DFT results

Crystal  Case  Functional  Cu-Si bond length of the newly formed bond in the product [Å]
Si(100)-(2×1), with one H on each dimer atom  reaction Si-H* + Cu(acac)2 → Si-Cu(acac)* + Hacac (ligand exchange on a hydrogen-ended surface), 1.18 nm² cell  r2SCAN+rVV10  2.24